At the B2GP-PLYP-D3(BJ)//ωB97X-D3(BJ) level, the gas-phase EI fragmentation BiOCl + e⁻ → [BiCl]⁺ + O + 2e⁻ (remark: not checked against measurements) shows a 0 K thermochemical threshold energy of 11.69 eV. At the ωB97M-V//ωB97X-D3(BJ) level, the gas-phase dissociative ionization e⁻ + Al(O)Me → AlMe⁺ + O + 2 e⁻ (remark: not checked against measurements) shows a 0 K thermochemical threshold energy of 12.87 eV. At the PBE0-D3(BJ)//ωB97X-D3(BJ) level, the gas-phase dissociative electron attachment e⁻ + Ir(Me-amd) → Ir⁻ + Me-amd (Me-amd: N,N'-dimethylacetamidinato) (remark: not checked against measurements) shows a 0 K thermochemical threshold energy of 1.51 eV. According to r²SCAN-D4//ωB97X-D3(BJ), the gas-phase dissociative electron attachment e⁻ + thd → (CH3)3CCCHC(O)C(CH3)3⁻ + O (parent molecule: the neutral radical of the 2,2,6,6-tetramethyl-3,5-heptanedionato ligand) (remark: not checked against measurements) has a 0 K thermochemical threshold energy of 4.07 eV. At the PBE0-D3(BJ)//ωB97X-D3(BJ) level, the gas-phase dissociative ionization e⁻ + Ge(tBu)Cl3 → GeCl3 + tBu⁺ + 2 e⁻ (remark: not checked against measurements) shows a 0 K thermochemical threshold energy of 9.69 eV. According to B2GP-PLYP-D3(BJ)//ωB97X-D3(BJ), the gas-phase dissociative electron attachment e⁻ + InH2(NHtBu) → InH2 + NHtBu⁻ (remark: not checked against measurements) has a 0 K thermochemical threshold energy of 2.36 eV. According to CCSD(T)//ωB97X-D3(BJ), the gas-phase ion-pair formation e⁻ + ZrCpCl2 → ZrCl2⁺ + Cp⁻ + e⁻ (remark: not checked against measurements) has a 0 K thermochemical threshold energy of 10.36 eV. At the ωB97M-V//ωB97X-D3(BJ) level, dissociative ionization of gaseous Ni(PF3) by electron impact yielding Ni⁺ + PF3 + 2 e⁻ (remark: not checked against measurements; unsure, as CCSD(T) disagrees) shows a 0 K thermochemical threshold energy of 8.64 eV. According to r²SCAN-D4//ωB97X-D3(BJ), the NCO⁻ + In(NCO) fragmentation channel in DEA to gaseous In(NCO)2 (remark: not checked against measurements) has a 0 K thermochemical threshold energy of -1.53 eV. According to r²SCAN-D4//ωB97X-D3(BJ), the gas-phase electron-impact dissociative ionization RuH2Cl2 + e⁻ → Cl⁺ + RuH2Cl + 2e⁻ (remark: not checked against measurements; a species has a lower, rearranged form) has a 0 K thermochemical threshold energy of 17.08 eV. According to PBE0-D3(BJ)//ωB97X-D3(BJ), the gas-phase ion-pair formation e⁻ + MoCp2H → MoCp2⁺ + H⁻ + e⁻ (remark: not checked against measurements) has a 0 K thermochemical threshold energy of 7.80 eV. At the B2GP-PLYP-D3(BJ)//ωB97X-D3(BJ) level, the dissociative attachment process e + WSF3 → S + WF3⁻ in the gas phase (remark: not checked against measurements) shows a 0 K thermochemical threshold energy of 3.87 eV. At the B2GP-PLYP-D3(BJ)//ωB97X-D3(BJ) level, the dissociative attachment process e + TiH2 → H + TiH⁻ in the gas phase (remark: not checked against measurements) shows a 0 K thermochemical threshold energy of 2.02 eV. According to ωB97M-V//ωB97X-D3(BJ), the gas-phase dissociative electron attachment e⁻ + Te(NH2)(NEtMe) → Te(NEtMe)⁻ + NH2 (remark: not checked against measurements) has a 0 K thermochemical threshold energy of 0.57 eV. At the B2GP-PLYP-D3(BJ)//ωB97X-D3(BJ) level, the gas-phase ion-pair formation e⁻ + MeNH2 → NHMe⁺ (rearranged) + H⁻ + e⁻ (parent molecule: methylamine) (remark: not checked against measurements) shows a 0 K thermochemical threshold energy of 9.57 eV. At the r²SCAN-D4//ωB97X-D3(BJ) level, the gas-phase DEA channel Al(CF3)Cl2 + e⁻ → AlCl2⁻ + CF3 (remark: not checked against measurements) shows a 0 K thermochemical threshold energy of 0.89 eV. At the r²SCAN-D4//ωB97X-D3(BJ) level, the gas-phase dissociative ionization e⁻ + Al(NMe3) → Al + NMe3⁺ + 2 e⁻ (remark: not checked against measurements) shows a 0 K thermochemical threshold energy of 8.16 eV. According to ωB97M-V//ωB97X-D3(BJ), the gas-phase ion-pair formation e⁻ + MoF5Cl → MoF4Cl⁺ + F⁻ + e⁻ (remark: not checked against measurements) has a 0 K thermochemical threshold energy of 9.81 eV. At the B2GP-PLYP-D3(BJ)//ωB97X-D3(BJ) level, the gas-phase dissociative electron attachment e⁻ + SnMe3(OAc) → SnMe3 + OAc⁻ (remark: not checked against measurements) shows a 0 K thermochemical threshold energy of 0.99 eV. According to B2GP-PLYP-D3(BJ)//ωB97X-D3(BJ), the gas-phase dissociative ionization e⁻ + LaCl3(OMe2) → LaCl3⁺ + Me2O + 2 e⁻ (remark: not checked against measurements) has a 0 K thermochemical threshold energy of 11.42 eV. According to r²SCAN-D4//ωB97X-D3(BJ), the gas-phase dissociative ionization e⁻ + AlClI → AlCl⁺ + I + 2 e⁻ (remark: not checked against measurements) has a 0 K thermochemical threshold energy of 10.89 eV. According to B2GP-PLYP-D3(BJ)//ωB97X-D3(BJ), the gas-phase dissociative ionization e⁻ + MoO2Cl(OtBu) → MoO2Cl⁺ + OtBu + 2 e⁻ (remark: not checked against measurements) has a 0 K thermochemical threshold energy of 13.68 eV. At the r²SCAN-D4//ωB97X-D3(BJ) level, the gas-phase dissociative electron attachment e⁻ + WO(NH2) → WO + NH2⁻ (remark: not checked against measurements; a ground state's spin is unsure) shows a 0 K thermochemical threshold energy of 3.72 eV. According to ωB97M-V//ωB97X-D3(BJ), the gas-phase dissociative ionization e⁻ + Te(tBu)F → Te(tBu)⁺ + F + 2 e⁻ (remark: not checked against measurements) has a 0 K thermochemical threshold energy of 11.59 eV. According to CCSD(T)//ωB97X-D3(BJ), the gas-phase dissociative ionization e⁻ + IrOI2 → IrI2 + O⁺ + 2 e⁻ (remark: not checked against measurements; a large triples correction) has a 0 K thermochemical threshold energy of 17.96 eV. At the ωB97M-V//ωB97X-D3(BJ) level, the gas-phase dissociative electron attachment e⁻ + GeF(dmamp) → GeF + dmamp⁻ (dmamp: 1-dimethylamino-2-methyl-2-propoxo) (remark: not checked against measurements) shows a 0 K thermochemical threshold energy of 2.80 eV. At the ωB97M-V//ωB97X-D3(BJ) level, the gas-phase ion-pair formation e⁻ + BH2(tBu) → BH2⁻ + tBu⁺ + e⁻ (remark: not checked against measurements; a ground state's spin is unsure) shows a 0 K thermochemical threshold energy of 10.46 eV. At the r²SCAN-D4//ωB97X-D3(BJ) level, the gas-phase DEA channel La(OH)2 + e⁻ → La(OH)⁻ + OH (remark: not checked against measurements) shows a 0 K thermochemical threshold energy of 4.63 eV. According to PBE0-D3(BJ)//ωB97X-D3(BJ), gas-phase negative ion formation via e⁻ + CrO2I2 → CrO2I + I⁻ (remark: not checked against measurements; the double hybrid and the other functionals disagree) has a 0 K thermochemical threshold energy of -1.17 eV. According to PBE0-D3(BJ)//ωB97X-D3(BJ), the reaction BF3(NH3)(g) + e⁻ → BF3⁺(g) + NH3(g) + 2e⁻ (remark: not checked against measurements) has a 0 K thermochemical threshold energy of 15.94 eV. According to CCSD(T)//ωB97X-D3(BJ), the gas-phase dissociative electron attachment e⁻ + SiMe2(NMe2)2 → SiMe2(NMe2)⁻ + NMe2 (remark: not checked against measurements) has a 0 K thermochemical threshold energy of 3.27 eV. At the CCSD(T)//ωB97X-D3(BJ) level, electron-impact ion-pair formation from gas-phase PF5 giving PF4⁺ and F⁻ (remark: not checked against measurements) shows a 0 K thermochemical threshold energy of 9.77 eV.